Calculated properties

Crystal & Space group & Case & Method & Remark & Result \\
\hline
Ta₃NbW₄ & Cmmm, #65 & - & DFT (PBEsol) & - & heat of formation -0.09 eV atom⁻¹ \\
Sr₂Zn₂BiSbF₂ & P4mm, #99 & - & BLYP & - & calculated energy gap 0.00 eV \\
RbCd₅ & P6/mmm, #191 & - & HSE06 hybrid DFT & - & calculated energy gap 0.00 eV \\
Mg4GeSe5 & I4/m & +1.5% biaxial strain in the (001) plane & DFT (PBEsol) & without LO-TO splitting & highest Γ-point phonon frequency 213 cm-1 \\
Heusler Co₂MnTi & - & - & WC & - & DOS within ~0.2 eV of E_F 0.526 states/eV per atom; ⟨v_F⟩ 2.964 10⁵ m/s; spin polarisation near the Fermi level 61.05 %; maximum local spin moment 3.032 Bohr magnetons \\
TiMo₂Se₆ & P3m1, #156 & -1.5% biaxial strain in the (0001) plane & rVV10 & - & softest optical mode frequency at q = 0 (negative if unstable) 19.68 cm-1 \\
TaW₂NbP₄ & P-6m2, #187 & - & PBEsol+DMFT & - & largest long-lived d-shell local moment in the paramagnetic state 0.085 Bohr magnetons; instantaneous d-shell moment (maximum over sites) 1.716 Bohr magnetons; quasiparticle mass renormalisation 1.023 \\
RbKPtC₂ & P3m1, #156 & - & TM & - & electron effective mass 0.28 mₑ \\